Calculated properties

The reaction Si-N + H2O → Si-OH + H-N of one molecule with one Si-N bond in Si<sub>2</sub>N<sub>2</sub>O (amorphous) (bond selected as typical, Si–N distance 1.75 Å, first shell of 4 N for the attacked Si and 3 Si for the leaving N, Si–N–Si angles involving the bond 109°, 121°) was studied in PBE0-D3(BJ) on r2SCAN+rVV10 geometries (remark: a learned potential made the glass; the attacked bond doesn't fully break), where its computed HOMO–LUMO gap of the transition-state cell at Γ equals 5.73 eV and its computed cell bandgap at the Γ point after the reaction equals 5.63 eV. The 19 non-hydroxyl O atoms (those within 4 Å of the defect) at an O vacancy holding two H (charge +2; as one H on metal and a hydroxyl; the missing O was bonded to 2 In and 2 Zn; nearest metals Zn at 1.9 Å, In at 2.0 Å, In at 2.3 Å, Zn at 3.0 Å and Zn at 3.5 Å) in a-InZnO (In:Zn = 1:2) was studied in r²SCAN (remark: not checked against measurements; a learned potential made the glass; without the cell's charged background, about 0.2 eV higher per unit of positive charge), where its average O 1s XPS binding-energy shift (initial-state approximation, referenced to the same atoms without the defect) equals 0.13 eV. single V adatom on a free-standing pristine 1T-TiS<sub>2</sub> monolayer was studied in HSE06+rVV10 on r2SCAN+rVV10 geometries (remark: not checked against measurements), where its permeation barrier across the sheet, referenced to the landing site equals 2.10 eV. dissociation of adsorbed NbBr<sub>2</sub> into NbBr* and Br* on Si-terminated NbSi<sub>2</sub>(10-12) was studied in harmonic transition-state theory on r2SCAN+rVV10//rev-vdW-DF2 (remark: the same calculation in rev-vdW-DF2 missed its lab check on barriers; the surface itself rearranges), where its base-10 logarithm of the forward reaction rate constant in s⁻¹ at 200 °C equals 9.6, its base-10 logarithm of the forward reaction rate constant in s⁻¹ at 300 °C equals 10.2 and its base-10 logarithm of the forward reaction rate constant in s⁻¹ at 400 °C equals 10.6. free-standing 2H-MoTe<sub>2</sub> monolayer with Ta at the Mo site was studied in HSE (remark: not checked against measurements), where its formation energy of the neutral defect, referenced to bcc Ta and bcc Mo equals -0.24 eV. Within r²SCAN, an O atom (neighbours Zn at 1.92 Å (which has 4 O), Zn at 2.01 Å (3 O), Zn at 2.07 Å (4 O), Zn at 2.13 Å (4 O); 2.49 Å from the defect) at an O vacancy (charge 0; the missing O was bonded to 1 In and 3 Zn; nearest metals In at 1.6 Å, Zn at 1.8 Å, Zn at 2.3 Å, Zn at 2.4 Å and Ga at 3.6 Å) in amorphous In-Ga-Zn-O (In:Ga:Zn = 1:1:2) (remark: not checked against measurements; a learned potential made the glass; with the core hole its sign may differ) is found to have an initial-state contribution to the O 1s binding energy shift from the average over O atoms in the defect-free film of 0.66 eV and a defect-induced initial-state shift in the O 1s binding energy of the same atom of 0.67 eV. Within LAK on r2SCAN geometries, the 36 Ga atoms in amorphous In-Ga-Zn-O (In:Ga:Zn = 1:3:2) (melt-quench model no. 2, without defects) (remark: such values missed their lab check; a learned potential made the glass) is found to have a mean abs(C_Q) of Ga-71 over all sites of 16.1 MHz, a ⟨abs(C_Q)⟩ of ⁷¹Ga over the 31 sites with 4 Ga–O bonds each of 15.1 MHz and a ⟨abs(C_Q)⟩ of ⁷¹Ga over the 5 sites with 5 Ga–O bonds each of 22.4 MHz. The reaction Si-C + H2O → Si-OH + H-C of one molecule with one Si-C bond in amorphous SiBCN (hydrogen content 8 at.%, cell composition Si<sub>28</sub>B<sub>24</sub>N<sub>54</sub>C<sub>8</sub>H<sub>10</sub>) (for a single 1.82 Å bond selected for its low transition-state energy, attacked Si coordinated by 3 N and 1 C, leaving C by 1 B and 2 Si at 106° and 133° to that bond) was studied in PBE0-D3(BJ) on r2SCAN+rVV10 geometries (remark: barely checked against measurements; the glass is a bond-switching model; other bonds change too; this glass's gap and easiest reactions may be those of defects; probably about 0.2 eV too low, to judge by coupled cluster on molecules; the attacked bond doesn't fully break; counted from a lower form of the glass), where its TS energy (relative to the isolated molecule and bare glass) equals 0.21 eV. Within ωB97M-V with measured sublimation enthalpies and rev-vdW-DF2's formation energy of the solid, Ru<sub>2</sub>Si<sub>3</sub> deposition via 2 Ru(CO)<sub>4</sub>(g) + 3 SiH<sub>3</sub>N(CH<sub>3</sub>)<sub>2</sub>(g) → Ru<sub>2</sub>Si<sub>3</sub>(s) + 3 CH<sub>3</sub>NCH<sub>2</sub>(g) + 8 CO(g) + 6 H<sub>2</sub>(g) (remark: this method missed its lab check) is found to have a reaction enthalpy at 298 K of 1.02 eV. An O atom (bonded to 2 Ga and 2 Zn; 3.43 Å from the defect) at interstitial H (charge -1; as H on metal; nearest metals Ga at 1.6 Å, Zn at 1.7 Å, Ga at 2.5 Å, Ga at 3.0 Å and In at 3.0 Å) in amorphous In-Ga-Zn-O (In:Ga:Zn = 2:3:1) was studied in LAK on r2SCAN geometries (remark: such values missed their lab check; a learned potential made the glass; usually not the lowest form at this charge; includes a lasting rearrangement of the glass), where its ¹⁷O NMR quadrupolar coupling parameter C_Q equals -1.88 MHz. the gas-phase reaction GeH2(NCMe) → GeH2 + MeCN (NCMe: acetonitrile) was studied in PBE0-D3(BJ), where its Ge-N bond length to the leaving ligand in the reactant equals 2.085 Å, its total Wiberg-Mayer bond order to the leaving ligand equals 0.56, its relaxed force constant of the dissociating bond equals 79 N/m, its QTAIM charge of the leaving ligand in the reactant equals 0.01 e and its unrelaxed electronic dissociation energy equals 84 kJ mol⁻¹. Within r²SCAN, Al at the Σ17 (530)[001] symmetric tilt grain boundary in bcc Mo (substituting for Mo 3.0 Å from the boundary plane, one solute atom per 0.87 nm²) (remark: this method missed its lab check) is found to have a segregation energy relative to a substitutional site in bulk Mo (negative = favorable segregation) of -0.16 eV. The reaction Ti-O + HF → Ti-F + H-O of one molecule with one Ti-O bond in TiO<sub>2</sub> (amorphous) (single reaction site picked for a low TS: breaking bond 1.78 Å, first shell of attacked Ti 5 O, first shell of leaving O 2 Ti, angle at leaving atom 131°) was studied in transition-state theory on r2SCAN+rVV10 (remark: not checked against measurements; a learned potential made the glass; other bonds change too; the search is unsure in glasses with a metal; the attacked bond doesn't fully break; the energy may include a settling of the glass; no tunnelling or back reaction), where its lg r at 400 °C (reaction frequency r per bond in s⁻¹, gas uptake equilibrated at 1 bar) equals 7.1 and its lg r at 900 °C (reaction frequency r per bond in s⁻¹, gas uptake equilibrated at 1 bar) equals 6.4. Within r²SCAN, an O atom (bonded to 1 Ga and 3 Zn at 1.83 to 2.24 Å) in a-InGaZnO<sub>4</sub> obtained at a quenching rate of 270 K ps⁻¹ (melt-quench model no. 3, without defects) (remark: such values missed their lab check; a learned potential made the glass) is found to have a ¹⁷O NMR quadrupolar coupling parameter C_Q of -3.08 MHz and an EFG tensor asymmetry of 0.84. One NO molecule in Si<sub>30</sub>C<sub>10</sub>O<sub>55</sub>H<sub>30</sub> supercell representing OSG (SiCOH) with 1 terminal methyl per 3 Si (transition state with closest guest–host pair N···H at 2.42 Å, in one cell's bottleneck centred 2.06 Å from the nearest atom of the glass without the guest) was studied in r2SCAN+rVV10 (remark: the glass is a bond-switching model; the search can miss sites where the gas takes an electron or reacts; the gas only turns or shifts at the saddle; the top is approximate, as no saddle converged), where its rigid-host harmonic ω<sub>max</sub> of the guest equals 1970 1/cm, its harmonic vibrational frequency of the guest's 2nd highest mode with the glass atoms frozen equals 200 1/cm, its 3rd highest harmonic vibrational wavenumber of the guest in the rigid glass equals 190 1/cm, its ω<sub>harm</sub> of the guest (4th highest mode, fixed host) equals 140 1/cm and its ω<sub>harm</sub> of the guest (5th highest mode, fixed host) equals 100 1/cm. Within PBEsol on HSE06 geometries, Ge on Si's site next to a vacancy of C in 4H-SiC [P63mc] (4H polytype, charge -1, spin 1/2, on the hexagonal site of C and the hexagonal site of Si, about C1 symmetry, nucleus: Si with 3 C at 1.91 to 2.02 Å and 1 Si at 2.56 Å, 2.96 Å from the atom with the most spin) (remark: the isotropic part lacks core polarization) is found to have a Fermi-contact hyperfine coupling a for silicon-29 of 2.80 MHz and a silicon-29 dipolar hyperfine coupling constant (A∥ − A<sub>iso</sub>)/2 of -1.89 MHz.